[rev-vdW-DF2] solid Pb(C9H16NS2)2 (C9H16NS2 has SMILES CCN(C(=S)[S-])C1CCCCC1), molecular crystal, space group P-1, 2 formula units per primitive cell: density = 1.860 g/cm^3, wavenumber of the lowest-lying optical phonon at the Brillouin zone center = 26 cm-1
[TASK] Al_Si defect near the polar-face SiO2/4H-SiC interface, 1.4 Å into the 4H-SiC from interface 2, the C face, (000-1), of 4H-SiC against SiO2, at a site bonded to 4 C (remark: one site in one model; includes a wider rearrangement of the stack; the same calculation in HSE06 missed its lab check): effective correlation energy U for defect charge q = 0 = 2.06 eV
[PBEsol on r2SCAN geometries] trigonal divanadium nitride (P-31m), Bi diffusion via vacancies, on V's site, paired with a vacancy of V (remark: the same calculation in r2SCAN missed its lab check): activation energy of diffusion at a fixed vacancy concentration = 0.66 eV
[r2SCAN+rVV10//rev-vdW-DF2] reaction Ni(CH2CHCH2)2* → Ni(CH2CHCH2)(CH2CCH2)* + H* on Ni-terminated δ-Ni2Si(100) (axes b < a < c) precovered with 2.9 N(CH3)2 per nm², 1.05 nm² cell (remark: the same calculation in rev-vdW-DF2 missed its lab check on clean surfaces' barriers; the layer rearranges into a higher form than its reference, and a lower one may exist): apparent activation energy relative to the gas-phase reactant = -1.02 eV
[PBEsol + non-self-consistent spin-orbit coupling on rescaled r2SCAN geometries] ZrSi2 (Cmcm) (remark: not checked against measurements): bulk ballistic conductance per unit area along [100] at 300 K = 0.340 ×10¹⁵ S/m²
[ωB97M-V/SMD//B3LYP-D4] aqueous cleavage of the Si-Si bond of Si(OH)F-Si on an edge of a ten-atom cage cut from silicon and capped with H, as on a (100) face (a cluster model of silicon) by acid hydrolysis with H3O⁺, 3 further explicit waters, etchant at 1 mol/L, a second alternative to the lowest path found, direct path with no adduct (remark: this method missed its lab check; probably too high, as the hydronium must stay beside the bond): ΔG‡ at 25 °C (maximum rise in G from the reactants or any prior minimum) = 125.8 kJ/mol
[r2SCAN+rVV10//rev-vdW-DF2] reaction Ru(PhEt)(chd)* → Ru(PhEt)* + chd* on Ru(10-15) precovered with 5.9 CO per nm², 1.69 nm² cell, PhEt: ethylbenzene, chd: 1,3-cyclohexadiene (remark: the same calculation in rev-vdW-DF2 missed its lab check on clean surfaces' barriers; a bond is so stretched that an adsorbate may be little more than its pieces; an adsorbate's ring lies on the surface, and has nearly left its metal; the barrier may be far too high, as the path may not begin at the reactant's lowest pose; the barrier may be far too high, as the top wasn't joined to the reactant; no saddle, as the path falls straight to the products): energy barrier of the proposed pathway from the adsorbed reactant = 0.90 eV
[DFT (r2SCAN)] Ar segregated to the coincidence interface between Cu(111) and Ru(0001), one solute atom per 0.72 nm², matched at 13:12 surface cells, rotated by 16.1°, Ru strained by -2.7% and -2.7% (remark: this method missed its lab check; an idealized interface, with no sites tried inside the Ru; the conductor would break within itself first): solute-induced change in the work of separation per solute atom in the Rice-Wang model, solute on the Ru side after fracture (negative = embrittling) = -5.49 eV, change in work of separation per unit area (solute on the Ru fracture surface) = -1.22 J/m^2
[TASK] Ga_Al near the a-Al2O3/a-InGaZnO4 interface, 2.0 Å into the amorphous Al2O3 from interface 2, at a site bonded to 4 O (remark: one site in one model; shallow levels aren't counted): equilibrium charge state over the entire bandgap of amorphous InGaZnO4 = 0.00 e
[optB86b-vdW on r2SCAN geometries] IrAl (Pm-3m), Ti migration by the vacancy mechanism, on Ir's site, paired with a vacancy of Ir (remark: the same calculation in r2SCAN missed its lab check; an upper bound): activation energy of diffusion at a fixed vacancy concentration = 4.48 eV
[LC-ωPBE-D3(BJ)/SMD//B3LYP-D4] reaction of SiF3(OGa(OH)2(H2O)) with HF in water to yield SiF4 and Ga(OH)3(H2O), undissociated molecules at 1 mol/L in pure water, no explicit solvent (remark: checked against only a few measurements; the continuum hydrates HF too weakly): Gibbs free energy of reaction at 25 °C = 13.4 kJ/mol
[rev-vdW-DF2] clean rutile TiO2(110), ordered monolayer of the phosphonic acid C2H7O3P (R-PO(OH)2 → RPO3H* + H*, R = ethyl, H* on a surface anion), 5.23 molecules per nm², 2 per cell (remark: this kind of calculation missed its lab check; sensitive to the slab's thickness; not every molecule is bonded to the surface; a proton has passed between the heads, so the equation gives their average form): molecular layer thickness, taken as the vertical distance from the uncoated surface's top atom to the layer's top atom, H not counted = 4.8 Å
[optB88-vdW//rev-vdW-DF2] the reaction 26 TiSi(s) + Ti(N(CH3)2)3Cp(g) → 13 TiSi2(s) + 11 TiC(s) + 3 TiN(s) + 23/2 H2(g) (remark: this method missed its lab check, putting depositions too far uphill): reaction energy without zero-point or thermal corrections = -9.02 eV, free energy change of the reaction at 200 °C, 1 bar of each gas = -17.53 eV, free energy change of the reaction at 300 °C, 1 bar of each gas = -18.74 eV, free energy change of the reaction at 400 °C, 1 bar of each gas = -19.95 eV
[harmonic transition-state theory on rev-vdW-DF2] the reaction Mo(CH3C(CH2)(CH3)N)((CH3)3CN)* → Mo((CH3)3CN)* + CH3C(CH2)(CH3)N* on Si-terminated Mo5Si3(110) (remark: this method missed its lab check on barriers): log10(k1/s⁻¹), forward step, T = 200 °C = 1.1, log10(k1/s⁻¹), forward step, T = 300 °C = 3.2, log10(k1/s⁻¹), forward step, T = 400 °C = 4.7, log10(k_rev/s⁻¹) at 300 °C, per site at unit coverages = 6.8
[r2SCAN on HSE06 geometries] monoclinic hafnium oxide (P2_1/c), La–Zr complex (La_{Hf}–Zr_{Hf}), charge +2, spin 3/2, about C1 symmetry, nucleus: Zr with 7 O at 2.05 to 2.19 Å, part of the defect, 7.86 Å from the atom with the most spin (remark: the isotropic part is numerically unsure by about 3 MHz; the isotropic part lacks core polarization; in a test radical the isotropic part was over 25% off the all-electron value): isotropic component of the ⁹¹Zr hyperfine tensor = 4.22 MHz
[ωB97X-D3(BJ)] gaseous LaCl2(OEt), name: dichloro(ethoxo)lanthanum: lanthanum–chlorine distance (centre to ligand) = 2.624 Å, d(La–O) = 2.132 Å, θ(Cl–La–Cl) = 121 °, smallest Cl–La–O bond angle = 115 °, ∠(Cl–La–O)_max = 116 °
[RPBE//rev-vdW-DF2] Ir(acac)(CO)2* → Ir(acac)(CO)* + CO* on Ir(211) with 4.4 Al per nm² preadsorbed, 1.82 nm² cell, acac: acetylacetonate (remark: an adsorbed state may be short-lived; only an estimate, as no saddle converged): activation energy from the adsorbed reactant = 1.28 eV
[DD-RSH-CAM] orthorhombic Sb2Se3 (Pnma), W on Sb's site, on the 4c site with 5 Se neighbours at a mean 2.84 Å (remark: this charge state isn't settled): shortest W–Se separation, defect charge +3 = 2.27 Å, displacement of W from the lattice site in charge state +3 = 0.73 Å, shortest W–Se separation, defect charge +2 = 2.27 Å, displacement of W from the lattice site in charge state +2 = 0.78 Å, shortest W–Se separation, defect charge 0 = 2.48 Å, displacement of W from the lattice site in charge state 0 = 0.29 Å
[RPBE//rev-vdW-DF2] TiCpCl3 adsorbed on Si-terminated C54-TiSi2(111) precovered with 8.8 Si per nm², 1.82 nm² cell (remark: the same calculation in rev-vdW-DF2 missed its lab check on clean surfaces; the search may have missed a lower arrangement of the layer; the clean surface's cell may differ in width): adsorption energy relative to that on the clean surface (positive = destabilized) = -0.07 eV
[DFT (r2SCAN)] a-InGaZnO (In:Ga:Zn = 3:2:1), O atom (bonded to 2 In and 1 Ga; to 3 In and 1 Ga without the defect; 3.45 Å from the defect) at interstitial H (charge -1; as H on metal; nearest metals In at 1.8 Å, Zn at 2.1 Å, Ga at 2.7 Å, Zn at 3.1 Å and Ga at 3.5 Å) (remark: such values missed their lab check; a learned potential made the glass; usually not the lowest form at this charge; the sign means little, as η is near 1): C_Q (e²qQ/h) of ¹⁷O = 3.28 MHz, asymmetry ηQ of the quadrupole coupling tensor = 0.92
[DFT (PBEsol)] wurtzite ZnO with Al on 12.5% of the cation sites and compensating vacancies on 6.25% of the cation sites, stress-free, one quasi-random Zn39Al6O48 cell, uniform polarization reversal through the layered hexagonal structure: c-axis spontaneous polarization, half the polarization change on switching = 83.4 μC/cm2
[DFT (r2SCAN)] cubic Al8As7Sb (F-43m), Re on the Al site (Re_{Al}), an ordered alloy, on the 16e site with 3 As + 1 Sb neighbours at a mean 2.49 Å: shortest Re–As separation, defect charge +2 = 2.42 Å, displacement of Re from the lattice site in charge state +2 = 0.07 Å, shortest Re–As separation, defect charge 0 = 2.42 Å, displacement of Re from the lattice site in charge state 0 = 0.02 Å
[RPBE//r2SCAN+rVV10] bare (010) face of beta-phase Ga2O3, reaction GaCl3(DME)* + 3 H* (on O) → Ga vacancy holding 3 H + GaCl3(DME)(g) (DME = 1,2-dimethoxyethane) at a top Ga atom (originally bonded to 3 O), 1.37 nm² cell (remark: not checked against measurements; a state may be metastable; the surface is metastable, as it has a lower form): desorption energy (E_des) of the etch product = 0.62 eV
[DFT (r2SCAN)] amorphous In2O3, O atom (bonded to 3 In; 3.96 Å from the defect) at interstitial H (charge +1; as a hydroxyl; nearest metals In at 2.6 Å, In at 2.6 Å, In at 2.6 Å, In at 2.7 Å and In at 2.8 Å) (remark: not checked against measurements; a learned potential made the glass; without the cell's charged background, about 0.2 eV higher per unit of positive charge; with the core hole its sign may differ): initial-state ΔBE(O 1s) vs. the O mean in the defect-free film = -0.86 eV, initial-state contribution to the O 1s binding energy shift, referenced to the same atom with no defect present = -0.14 eV
[PBEsol on HSE06 geometries] 3C-SiC (F-43m), interstitial Si, 3C polytype, charge +2, spin 1, about C3v symmetry (remark: such values missed their lab check; the ground state is unsure; the cell is far too small for this state; not corrected for spin contamination; values under 150 MHz may be the supercell's): spin-spin contribution to the zero-field splitting D = 3 MHz, absolute value of the rhombic ZFS parameter E (spin-spin part) = 0.00 MHz
[r2SCAN+rVV10] bare (111)-oriented copper surface, N atom (bonded to 2 C and Si, and to Cu of the surface) of intact adsorbed SiH3(NEt2), coverage 1.14 per nm²: smallest bond length d(N–C) = 1.48 Å, longest N–C bond = 1.49 Å, nitrogen–silicon bond length = 1.79 Å, adsorbate–surface N–Cu bond length = 2.22 Å, vertical distance above the highest heavy atom of the adsorbate-free surface = 2.3 Å
[hybrid DFT (HSE06)] rutile SnO2 (P42/mnm), Zn on Sn's site, charge 0, spin 1, about C2v symmetry, nucleus: O with 2 Sn at 2.03 Å and 1 Zn at 2.08 Å, 2.92 Å from the atom with the most spin, mean of 2 alike (remark: a lower, rearranged state exists): local p-channel spin population (PAW-sphere projection) = 0.026 electrons
[DFT (r2SCAN)] a-InGaZnO (In:Ga:Zn = 5:1:3), O atom (bonded to 2 In and 2 Zn; 3.56 Å from the defect) at an O vacancy (charge 0; the missing O was bonded to 3 In and 1 Zn; nearest metals Zn at 1.7 Å, In at 2.0 Å, In at 2.2 Å, In at 2.8 Å and Zn at 3.0 Å) (remark: such values missed their lab check; a learned potential made the glass; it may ionize in a larger cell): C_Q (e²qQ/h) of ¹⁷O = 2.41 MHz, asymmetry ηQ of the quadrupole coupling tensor = 0.52
[DFT (r2SCAN)] amorphous In-Ga-Zn oxide (In:Ga:Zn = 1:1:4), O atom (bonded to 1 In, 1 Ga and 2 Zn at 1.84 to 2.25 Å), defect-free, quenched sample 5 (remark: such values missed their lab check; a learned potential made the glass): C_Q (e²qQ/h) of ¹⁷O = 3.04 MHz, asymmetry ηQ of the quadrupole coupling tensor = 0.73
[PBEsol on HSE06 geometries] wurtzite GaN (P63mc), Mn on Ga's site next to a vacancy of N, charge +1, spin 2, about Cs symmetry, nucleus: Mn with 3 N at 1.92 to 1.93 Å, part of the defect and with the most spin: site spin magnetisation (Voronoi-cell integration) = 3.542 electrons
[BEEF-vdW on rev-vdW-DF2 geometries] bare Au(111), ordered monolayer of the alkyne C12H5F17 (R-C≡CH → RCC* + ½ H2, R = 1H,1H,2H,2H-perfluorodecyl), 2.75 molecules per nm², 1 per cell (remark: this kind of calculation missed its lab check; such changes were mostly too negative; without the herringbone reconstruction): work function change upon coating = -0.19 eV
[rev-vdW-DF2] in-diffusion of F at Ru/Si-terminated CsCl-structured RuSi(110), 1.4 F atoms/nm², from its most stable site up to 2.15 Å deep to that 2.15 to 4.3 Å deep (remark: not checked against measurements; the shallow and deep sites lie at nearly one depth; a host atom moved far off its site; metastable, as a structure with a displaced host atom lies lower; rough, as the saddle is mainly a motion of other atoms): zero-point energy correction to the barrier = -0.01 eV, attempt frequency at 300 °C = 5.3e+12 s⁻¹